Compound & Symmetry & System & Theory & Remark & Electron effective mass [m_e] \\
\hline
FrKMnF$_5$ & Pmmm & strained +5.4% in shear between [001] and [100] & HSE & doubtful & 8.35 \\
ZrTeBrI & R3m & - & HISS & - & 1.70 \\
tetragonal SrZrO3 & I4/mcm & at 3 GPa & HSE & - & 0.64 \\
YAgSe2 & R-3m & - & GGA-PBEsol & - & 0.86 \\
rhombohedral BeHgZn2Se4 & R3m, no. 160 & [0001] axis strained uniaxially by +1% & GGA-PBEsol & doubtful: the gap is so narrow that the bands may be inverted & 0.06 \\
carbon disulphide (CS$_2$) & P4$_2$/mnm & at 1 GPa & DFT-LDA & - & 0.73 \\
HfSn$_2$S$_2$Se$_4$ & P3m1 & - & r2SCAN+D3(BJ) & - & 0.44 \\
SnBe$_3$S$_3$Se & Pmm2 & - & r²SCAN & doubtful & 0.63 \\
W2Mo2Se3Te5 & Cm & at 8 GPa & r2SCAN+rVV10 & doubtful & 0.41 \\
C$_8$H$_{18}$N$_2$Te$_4$ & C2/m & under biaxial strain of -1.5% in the (100) plane & rVV10 & - & 1.29 \\
K$_2$CdSnI$_6$ & R3 & (0001) biaxial strain, ε$_∥$ = +2%, ε$_⊥$ = 0 & MGGAC & - & 0.39 \\
EuAgTeF & P4/nmm & - & r²SCAN & - & 0.23 \\
anti-K2NiF4-type Ca$_4$Bi$_2$O & - & uniaxial [100] strain of +1.5% & HSE & - & 0.24 \\
Sc2BiSbS6 & Cm & - & r2SCAN+rVV10+SOC & - & 0.88 \\
Ba$_3$SnHf$_2$O$_9$ & P4/mmm & at 1.5 GPa & GGA-PBEsol & - & 0.44 \\
SrZrTeO6 & P312 & at 3 GPa & TPSS & - & 0.58 \\
CuNCO & Cm & uniaxial [010] strain of +2.4% & DFT-LDA & - & 1.61 \\
ordered CsCaAs$_{0.25}$P$_{0.25}$Sb$_{0.5}$ & Aem2 & at 4.5 GPa & r²SCAN & doubtful: two programs disagree under PBEsol & 0.46 \\
CsRbCu2H4 & F-43m & - & HSE & - & 0.27 \\
CsK$_2$TlCl$_4$ & P2/m & under biaxial strain of +1% in the (010) plane & DFT-LDA & - & 0.63 \\
C$_4$H$_9$NO$_4$Se & Pc & at 3 GPa & r2SCAN+D3(BJ) & - & 2.02 \\
C$_3$H$_{10}$Cl$_2$N$_2$O$_4$ & P$\bar{1}$ & - & TASK & doubtful & 4.60 \\
cesium orthotitanate (Cs$_4$TiO$_4$) & C2/m & - & GGA-PBEsol & doubtful & 1.90 \\
TlFeCl$_6$ & R$\bar{3}$ & - & GGA-PBEsol & doubtful: the gap is so narrow that the bands may be inverted & 1.55 \\
CaLu2ZrO6 & R3 & - & GGA-PBEsol & - & 0.55 \\
Ba2Sr2Se3Te & Pmmm & -1% biaxial strain in the (001) plane & r²SCAN & doubtful & 0.39 \\
C$_4$H$_{10}$S & P1 & - & r2SCAN+D3(BJ) & - & 1.01 \\
BaSrSc4O8 & P-31m & - & GGA-PBEsol & - & 0.45 \\
zircon-type hafnium orthosilicate & - & under uniaxial strain of +1% in the [001] direction, other dimensions fixed & GAM & doubtful & 3.55 \\
arsenic pentachloride (AsCl$_5$) & C2/m & at 2 GPa & r2SCAN+D3(BJ) & - & 0.46 \\
PbGeTeO$_6$ & P312 & - & HSE & - & 0.40 \\
C$_4$H$_{16}$Cl$_6$N$_2$Pt & Immm & uniaxial [100] strain of -2.4% & r2SCAN+rVV10 & doubtful & 1.49 \\